Simulation summary

[harmonic transition-state theory on r²SCAN+rVV10//rev-vdW-DF2] the reaction HCOOH* → HCO* + OH* on Ir(211) precovered with 1.6 hfac per nm², 1.82 nm² cell, hfac: hexafluoroacetylacetonate (remark: the same calculation in rev-vdW-DF2 missed its lab check on clean surfaces' barriers; the barrier may be too high, as the path starts above the reactants' lowest state): log10 of the forward rate constant in s⁻¹ (200 °C) = 2.1, log10 of the forward rate constant in s⁻¹ (300 °C) = 3.8, log10 of the forward rate constant in s⁻¹ (400 °C) = 5.0, log10 of the backward rate constant in s⁻¹ (300 °C, per site at unit coverages) = -1.5
[harmonic transition-state theory on optB88-vdW//rev-vdW-DF2] reaction Cu(P(CH3)3)(acac)* → Cu(CH3C(O)CHC(CH2)O)(P(CH3)3)* + H* on Al-terminated θ-CuAl2(001) precovered with 5.5 CH3 per nm², 1.83 nm² cell, acac: acetylacetonate (remark: the same calculation in rev-vdW-DF2 missed its lab check on clean surfaces' barriers; the surface itself rearranges; the layer rearranges into a higher form than its reference, and a lower one may exist; it may split as it lands; may be too fast, as any rise to the separated fragments isn't counted): log10 of the forward rate constant in s⁻¹ (200 °C) = -1.7, log10 of the forward rate constant in s⁻¹ (300 °C) = 0.9, log10 of the forward rate constant in s⁻¹ (400 °C) = 2.7
[harmonic transition-state theory on optB88-vdW//rev-vdW-DF2] reaction Ru(chd)(CO)3* → Ru(chd)(CO)2* + CO* on Al-terminated RuAl(100) precovered with 14.9 Al per nm², 1.61 nm² cell, chd: 1,3-cyclohexadiene (remark: the same calculation in rev-vdW-DF2 missed its lab check on clean surfaces' barriers; the surface itself rearranges; the saddle has no imaginary mode on a rigid slab; the layer is metastable; may be too fast, as any rise to the separated fragments isn't counted): log10 of the forward rate constant in s⁻¹ (200 °C) = 11.1, log10 of the forward rate constant in s⁻¹ (300 °C) = 11.3, log10 of the forward rate constant in s⁻¹ (400 °C) = 11.4
[harmonic transition-state theory on optB88-vdW//rev-vdW-DF2] reaction Ni(CH2CHCH2)(Cp)* + O* → Ni(Cp)* + CH2CHCH2O* on Ni(111) (remark: the same calculation in rev-vdW-DF2 missed its lab check on barriers; the path may rise further; only an estimate, as no saddle converged): log10 of the forward rate constant in s⁻¹ (200 °C, per site at unit coverages) = 7.7, log10 of the forward rate constant in s⁻¹ (300 °C, per site at unit coverages) = 8.4, log10 of the forward rate constant in s⁻¹ (400 °C, per site at unit coverages) = 8.9, log10 of the backward rate constant in s⁻¹ (300 °C, per site at unit coverages) = 1.6
[harmonic transition-state theory on r²SCAN+rVV10//rev-vdW-DF2] CH3CH(CH3)OH* → CH3CH(CH2)OH* + H* on Ru(0001) precovered with 2.0 CH2CHCHCH2/nm², supercell area of 1.02 nm² (remark: the same calculation in rev-vdW-DF2 missed its lab check on clean surfaces' barriers; may be too fast, as any rise to the separated fragments isn't counted): log10 of the forward rate constant in s⁻¹ (200 °C) = 5.5, log10 of the forward rate constant in s⁻¹ (300 °C) = 6.7, log10 of the forward rate constant in s⁻¹ (400 °C) = 7.6
[harmonic transition-state theory on optB88-vdW//rev-vdW-DF2] the reaction SiH4* → SiH3* + H* on Si/Ti-terminated Ti5Si3(0001) (remark: the same calculation in rev-vdW-DF2 missed its lab check on barriers; the program warned about an electronic state; it probably has a faster way to split): log10 of the forward rate constant in s⁻¹ (200 °C) = 8.9, log10 of the forward rate constant in s⁻¹ (300 °C) = 9.7, log10 of the forward rate constant in s⁻¹ (400 °C) = 10.2, log10 of the backward rate constant in s⁻¹ (300 °C, per site at unit coverages) = 0.5, log10 of the reaction probability per collision from the gas (300 °C) = 0.0
[harmonic transition-state theory on optB88-vdW//rev-vdW-DF2] step MoCl4* + H* → MoCl3* + HCl* on Mo(321) with a preadsorbed H coverage of 10.8 nm⁻², supercell area of 1.11 nm² (remark: the same calculation in rev-vdW-DF2 missed its lab check on clean surfaces' barriers; an adsorbed state may be short-lived; it may split as it lands; the layer rearranges into a higher form than its reference, and a lower one may exist; only an estimate, as no saddle converged; may be too fast, as any rise to the separated fragments isn't counted): log10 of the forward rate constant in s⁻¹ (200 °C, per site at unit coverages) = -7.4, log10 of the forward rate constant in s⁻¹ (300 °C, per site at unit coverages) = -3.5, log10 of the forward rate constant in s⁻¹ (400 °C, per site at unit coverages) = -0.8
[harmonic transition-state theory on r²SCAN+rVV10//rev-vdW-DF2] the reaction SiHN(CH3)2* → SiN(CH3)2* + H* on Mo/Si-terminated tetragonal MoSi2(110) (remark: the same calculation in rev-vdW-DF2 missed its lab check on barriers): log10 of the forward rate constant in s⁻¹ (200 °C) = 12.0, log10 of the forward rate constant in s⁻¹ (300 °C) = 12.3, log10 of the forward rate constant in s⁻¹ (400 °C) = 12.6, log10 of the backward rate constant in s⁻¹ (300 °C, per site at unit coverages) = 13.1
[harmonic transition-state theory on r²SCAN+rVV10//rev-vdW-DF2] reaction Si3H8* → SiH3SiH2* + SiH3* on Si-terminated MnP-type RhSi(011) (axes b < a < c) precovered with 10.1 F per nm², supercell area of 1.58 nm² (remark: the same calculation in rev-vdW-DF2 missed its lab check on clean surfaces' barriers; the surface itself rearranges; the layer rearranges into a lower form than its reference; the layer has a lower arrangement that the search missed; counts from the reactant's rearranged layer; the top may be too high, as its layer is in a higher form than the reactant's; may include a further rebuilding of the surface; only an estimate, as no saddle converged): log10 of the forward rate constant in s⁻¹ (200 °C) = -1.9, log10 of the forward rate constant in s⁻¹ (300 °C) = 0.8, log10 of the forward rate constant in s⁻¹ (400 °C) = 2.8
[harmonic transition-state theory on rev-vdW-DF2] reaction Ni(CH2CHCH2)(Cp)* → Ni(Cp)* + CH2CHCH2* on Al/Ni-terminated NiAl(110) precovered with 12.8 Al per nm², supercell area of 0.94 nm² (remark: this method missed its lab check on clean surfaces' barriers; the surface itself rearranges; the barrier may be far too high, as the path may not begin at the reactant's lowest pose; may be too fast, as any rise to the separated fragments isn't counted): log10 of the forward rate constant in s⁻¹ (200 °C) = -3.6, log10 of the forward rate constant in s⁻¹ (300 °C) = -0.6, log10 of the forward rate constant in s⁻¹ (400 °C) = 1.4
[harmonic transition-state theory on RPBE//rev-vdW-DF2] fragmentation of surface-bound SiH3N(CH3)2 into N(CH3)2 and SiH3 adsorbates on Si-terminated TaSi2(10-12) after preadsorption of 17.7 × 10¹⁴ Ta atoms/cm², supercell area of 1.53 nm² (remark: an adsorbed state may be short-lived; it may split as it lands; the layer has a lower arrangement that the search missed; may be too fast, as any rise to the separated fragments isn't counted; further bonds break past the saddle): log10 of the forward rate constant in s⁻¹ (200 °C) = 10.9, log10 of the forward rate constant in s⁻¹ (300 °C) = 11.4, log10 of the forward rate constant in s⁻¹ (400 °C) = 11.7
[harmonic transition-state theory on RPBE//rev-vdW-DF2] cleavage of SiH2Cl2* into SiH2Cl* + Cl* on a tetragonal WSi2(112) slab terminated by Si and pre-covered by 4.0 N(CH3)2 per nm², supercell area of 1.24 nm² (remark: the barrier may be too high, as the path starts above the reactants' lowest state; the reactant is unbound in this method, so this means little): log10 of the forward rate constant in s⁻¹ (200 °C) = -9.9, log10 of the forward rate constant in s⁻¹ (300 °C) = -6.2, log10 of the forward rate constant in s⁻¹ (400 °C) = -3.6
[harmonic transition-state theory on RPBE//rev-vdW-DF2] ZrCl2* + H* → ZrCl* + HCl* step on Al-terminated ZrAl3(110) with the D0₂₃ structure (remark: a lower minimum lies just before the saddle): log10 of the forward rate constant in s⁻¹ (200 °C, per site at unit coverages) = -5.3, log10 of the forward rate constant in s⁻¹ (300 °C, per site at unit coverages) = -1.9, log10 of the forward rate constant in s⁻¹ (400 °C, per site at unit coverages) = 0.4
[harmonic transition-state theory on rev-vdW-DF2] HfSi(210) surface reaction SiH2F2* → SiHF2* + H* (Si-terminated slab, cell edges b < c < a) (remark: this method missed its lab check on barriers): log10 of the forward rate constant in s⁻¹ (200 °C) = 11.0, log10 of the forward rate constant in s⁻¹ (300 °C) = 11.4, log10 of the forward rate constant in s⁻¹ (400 °C) = 11.7, log10 of the backward rate constant in s⁻¹ (300 °C, per site at unit coverages) = 13.0, log10 of the reaction probability per collision from the gas (300 °C) = 0.0
[harmonic transition-state theory on r²SCAN+rVV10//rev-vdW-DF2] the reaction PF* → F* + P* on Al-terminated Ni2Al3(10-11) (remark: the same calculation in rev-vdW-DF2 missed its lab check on barriers): log10 of the forward rate constant in s⁻¹ (200 °C) = 7.8, log10 of the forward rate constant in s⁻¹ (300 °C) = 8.7, log10 of the forward rate constant in s⁻¹ (400 °C) = 9.3, log10 of the backward rate constant in s⁻¹ (300 °C, per site at unit coverages) = -13.2
[harmonic transition-state theory on r²SCAN+rVV10//rev-vdW-DF2] reaction Hf(NH3)CpCl2* → HfCpCl2* + NH3* on Hf/N-terminated HfN(100) (remark: the same calculation in rev-vdW-DF2 missed its lab check on barriers): log10 of the forward rate constant in s⁻¹ (200 °C) = 12.0, log10 of the forward rate constant in s⁻¹ (300 °C) = 12.3, log10 of the forward rate constant in s⁻¹ (400 °C) = 12.4, log10 of the backward rate constant in s⁻¹ (300 °C, per site at unit coverages) = 4.4
[harmonic transition-state theory on r²SCAN+rVV10//rev-vdW-DF2] the reaction Rh(C2H4)2(acac)* → Rh(C2H4)(acac)* + C2H4* on Rh(111) precovered with 10.2 O per nm², 1.57 nm² cell, acac: acetylacetonate (remark: the same calculation in rev-vdW-DF2 missed its lab check on clean surfaces' barriers; the energy of spin polarization is rev-vdW-DF2's; includes a transfer of charge that depends on the cell, and is probably overstated; the slab's lower magnetic state isn't used; may be too fast, as any rise to the separated fragments isn't counted): log10 of the forward rate constant in s⁻¹ (200 °C) = 4.3, log10 of the forward rate constant in s⁻¹ (300 °C) = 6.4, log10 of the forward rate constant in s⁻¹ (400 °C) = 7.9
[harmonic transition-state theory on optB88-vdW//rev-vdW-DF2] the reaction Al(CH3CH(CH2)CH3)3* + CuI* → Al(CH3CH(CH2)CH3)3I* + Cu* on Al/Cu-terminated η2-CuAl(001) (axes b < c < a) (remark: the same calculation in rev-vdW-DF2 missed its lab check on barriers; a pose with a barely broken bond is lower; only an estimate, as no saddle converged): log10 of the forward rate constant in s⁻¹ (200 °C, per site at unit coverages) = 5.9, log10 of the forward rate constant in s⁻¹ (300 °C, per site at unit coverages) = 6.9, log10 of the forward rate constant in s⁻¹ (400 °C, per site at unit coverages) = 7.7
[harmonic transition-state theory on r²SCAN+rVV10//rev-vdW-DF2] reaction Si2Cl6* → 2 SiCl3* on Co/Si-terminated CoSi(100) precovered with 2.6 Me-amd per nm², 1.56 nm² cell, Me-amd: N,N'-dimethylacetamidinate (remark: the same calculation in rev-vdW-DF2 missed its lab check on clean surfaces' barriers; the barrier may be too high, as the path starts above the reactants' lowest state; the barrier may be too low, as DFT didn't follow the whole path; the slab's lower magnetic state isn't used; may be too fast, as any rise to the separated fragments isn't counted): log10 of the forward rate constant in s⁻¹ (200 °C) = -3.4, log10 of the forward rate constant in s⁻¹ (300 °C) = -0.3, log10 of the forward rate constant in s⁻¹ (400 °C) = 1.8, log10 of the reaction probability per collision from the gas (300 °C, if the layer doesn't block it) = -6.1
[harmonic transition-state theory on RPBE//rev-vdW-DF2] reaction Zr(CH3O)(MeCp)2* → Zr(CH3O)(MeCp)* + (MeCp)* on Si-terminated ZrSi2(021) (axes c < a < b) (remark: a much lower path may exist): log10 of the forward rate constant in s⁻¹ (200 °C) = -0.1, log10 of the forward rate constant in s⁻¹ (300 °C) = 2.2, log10 of the forward rate constant in s⁻¹ (400 °C) = 3.8, log10 of the backward rate constant in s⁻¹ (300 °C, per site at unit coverages) = -2.6
[harmonic transition-state theory on r²SCAN+rVV10//rev-vdW-DF2] decomposition of adsorbed SiH2Cl2 to adsorbed SiHCl2 and adsorbed H on silicon-terminated Mo3Si(110) with 8.9 preadsorbed silicon atoms per square nanometer, supercell area of 1.35 nm² (remark: the same calculation in rev-vdW-DF2 missed its lab check on clean surfaces' barriers): log10 of the forward rate constant in s⁻¹ (200 °C) = 8.4, log10 of the forward rate constant in s⁻¹ (300 °C) = 8.9, log10 of the forward rate constant in s⁻¹ (400 °C) = 9.3, log10 of the backward rate constant in s⁻¹ (300 °C, per site at unit coverages) = -0.1, log10 of the reaction probability per collision from the gas (300 °C) = -3.1
[harmonic transition-state theory on RPBE//rev-vdW-DF2] reaction SiH2I2* → SiHI2* + H* on Si-terminated PtSi(011) (axes b < a < c) precovered with 3.8 CH3 per nm², supercell area of 1.58 nm² (remark: the reactant is unbound in this method, so this means little): log10 of the forward rate constant in s⁻¹ (200 °C) = 12.2, log10 of the forward rate constant in s⁻¹ (300 °C) = 12.2, log10 of the forward rate constant in s⁻¹ (400 °C) = 12.2
[harmonic transition-state theory on rev-vdW-DF2] splitting of surface-bound Ta(CH3)2(NH)Cl into surface-bound Ta(CH3)(NH)Cl and CH3 on the nitrogen-terminated (10-11) face of the epsilon phase of TaN (remark: this method missed its lab check on barriers): log10 of the forward rate constant in s⁻¹ (200 °C) = 6.7, log10 of the forward rate constant in s⁻¹ (300 °C) = 7.9, log10 of the forward rate constant in s⁻¹ (400 °C) = 8.8, log10 of the backward rate constant in s⁻¹ (300 °C, per site at unit coverages) = 1.5
[harmonic transition-state theory on RPBE//rev-vdW-DF2] the reaction Ni(CH2CHCH2)2* → Ni(CH2CHCH2)(CH2CCH2)* + H* on Ni-terminated δ-Ni2Si(100) (axes b < a < c) precovered with 4.8 I per nm², 1.05 nm² cell (remark: close to its periodic image, so may depend on the cell's size; the barrier may be too high, as the path starts above the reactants' lowest state; the layer rearranges into a higher form than its reference, and a lower one may exist; may be too fast, as any rise to the separated fragments isn't counted; the reactant is unbound in this method, so this means little): log10 of the forward rate constant in s⁻¹ (200 °C) = -7.1, log10 of the forward rate constant in s⁻¹ (300 °C) = -3.7, log10 of the forward rate constant in s⁻¹ (400 °C) = -1.3
[harmonic transition-state theory on rev-vdW-DF2] decomposition of surface-bound CH3N(CH3)NH to surface-bound CH3N(CH2)NH and hydrogen adatom on Pt(111) (remark: this method missed its lab check on barriers; the barrier may be too low, as DFT didn't follow the whole path): log10 of the forward rate constant in s⁻¹ (200 °C) = 5.7, log10 of the forward rate constant in s⁻¹ (300 °C) = 7.3, log10 of the forward rate constant in s⁻¹ (400 °C) = 8.5, log10 of the backward rate constant in s⁻¹ (300 °C, per site at unit coverages) = 6.4
[harmonic transition-state theory on RPBE//rev-vdW-DF2] Me-amd release from adsorbed SiI2N(C(CH3)(NCH3))(CH3) to give adsorbed Me-amd and adsorbed SiI2 on Ni/Si-terminated NiSi(010) (axes b < a < c), Me-amd: N,N'-dimethylacetamidinate: log10 of the forward rate constant in s⁻¹ (200 °C) = 3.5, log10 of the forward rate constant in s⁻¹ (300 °C) = 5.3, log10 of the forward rate constant in s⁻¹ (400 °C) = 6.5, log10 of the backward rate constant in s⁻¹ (300 °C, per site at unit coverages) = -5.8
[harmonic transition-state theory on r²SCAN+rVV10//rev-vdW-DF2] the reaction TiCpCl3* + SiCl3* → TiCpCl2* + SiCl4* on Si/Ti-terminated C54-TiSi2(131) (axes a < b < c) (remark: the same calculation in rev-vdW-DF2 missed its lab check on barriers; only an estimate, as no saddle converged): log10 of the forward rate constant in s⁻¹ (200 °C, per site at unit coverages) = 3.8, log10 of the forward rate constant in s⁻¹ (300 °C, per site at unit coverages) = 5.5, log10 of the forward rate constant in s⁻¹ (400 °C, per site at unit coverages) = 6.7, log10 of the backward rate constant in s⁻¹ (300 °C, per site at unit coverages) = 13.1
[harmonic transition-state theory on RPBE//rev-vdW-DF2] loss of one I atom from adsorbed SiI2 to the surface, forming SiI* and I*, on Si-terminated Mo5Si3(110): log10 of the forward rate constant in s⁻¹ (200 °C) = 9.1, log10 of the forward rate constant in s⁻¹ (300 °C) = 9.7, log10 of the forward rate constant in s⁻¹ (400 °C) = 10.1, log10 of the backward rate constant in s⁻¹ (300 °C, per site at unit coverages) = 4.7, log10 of the reaction probability per collision from the gas (300 °C) = 0.0
[harmonic transition-state theory on optB88-vdW//rev-vdW-DF2] cyclo[CH(SiI2)CHCHCHCH]* ⟶ (Cp)* + SiI2* on CoSi2(110) with mixed Co/Si termination (remark: the same calculation in rev-vdW-DF2 missed its lab check on barriers; further bonds break past the saddle): log10 of the forward rate constant in s⁻¹ (200 °C) = 5.2, log10 of the forward rate constant in s⁻¹ (300 °C) = 6.6, log10 of the forward rate constant in s⁻¹ (400 °C) = 7.5